DFT results

When Li9Ge4 (Cmcm) is calculated with r²SCAN, the plasma frequency is 3.85 eV, the rms Fermi velocity is 6.94 ×10⁵ m/s, the resistivity times mean free path is 23.7 ×10⁻¹⁶ Ω m², the lowest plasma frequency is 3.43 eV, the highest plasma frequency is 4.06 eV and the resistivity times mean free path along best axis is 21.6 ×10⁻¹⁶ Ω m².

We ran r²SCAN on CaY<sub>2</sub>Zn (P4mm) and found that its plasma frequency is 2.04 eV, its rms Fermi velocity is 2.45 ×10⁵ m/s, its resistivity times mean free path is 31.7 ×10⁻¹⁶ Ω m², its lowest plasma frequency is 0.82 eV, its highest plasma frequency is 2.43 eV and its resistivity times mean free path along best axis is 23.0 ×10⁻¹⁶ Ω m².

We ran r²SCAN on Cu<sub>2</sub>AuAlSe<sub>4</sub> (I-42m) and found that its plasma frequency is 2.94 eV, its rms Fermi velocity is 2.95 ×10⁵ m/s, its resistivity times mean free path is 19.9 ×10⁻¹⁶ Ω m², its lowest plasma frequency is 2.90 eV, its highest plasma frequency is 2.95 eV and its resistivity times mean free path along best axis is 19.2 ×10⁻¹⁶ Ω m².

When MgHfRhIn (P4mm) is calculated with r²SCAN, the plasma frequency is 3.27 eV, the rms Fermi velocity is 4.90 ×10⁵ m/s, the resistivity times mean free path is 24.7 ×10⁻¹⁶ Ω m², the lowest plasma frequency is 3.19 eV, the highest plasma frequency is 3.30 eV and the resistivity times mean free path along best axis is 23.5 ×10⁻¹⁶ Ω m².

When Hf<sub>2</sub>VFe<sub>5</sub>B<sub>2</sub> (P4/mbm) is calculated with r²SCAN, the plasma frequency is 2.21 eV, the rms Fermi velocity is 2.44 ×10⁵ m/s, the resistivity times mean free path is 26.4 ×10⁻¹⁶ Ω m², the lowest plasma frequency is 2.14 eV, the highest plasma frequency is 2.34 eV and the resistivity times mean free path along best axis is 21.2 ×10⁻¹⁶ Ω m².

We ran r²SCAN on Y<sub>2</sub>TiPt<sub>4</sub>Si<sub>3</sub> (P-4m2) and found that its plasma frequency is 2.62 eV, its rms Fermi velocity is 2.55 ×10⁵ m/s, its resistivity times mean free path is 20.6 ×10⁻¹⁶ Ω m², its lowest plasma frequency is 1.65 eV, its highest plasma frequency is 2.99 eV and its resistivity times mean free path along best axis is 15.7 ×10⁻¹⁶ Ω m².

We ran r²SCAN on YbIrSn (P-62m) and found that its plasma frequency is 2.38 eV, its rms Fermi velocity is 2.26 ×10⁵ m/s, its resistivity times mean free path is 21.1 ×10⁻¹⁶ Ω m², its lowest plasma frequency is 2.26 eV, its highest plasma frequency is 2.60 eV and its resistivity times mean free path along best axis is 16.6 ×10⁻¹⁶ Ω m².

When Mo<sub>3</sub>PtB<sub>3</sub> (Cmcm) is calculated with r²SCAN, the plasma frequency is 3.75 eV, the rms Fermi velocity is 4.04 ×10⁵ m/s, the resistivity times mean free path is 15.2 ×10⁻¹⁶ Ω m², the lowest plasma frequency is 3.42 eV, the highest plasma frequency is 4.04 eV and the resistivity times mean free path along best axis is 13.8 ×10⁻¹⁶ Ω m².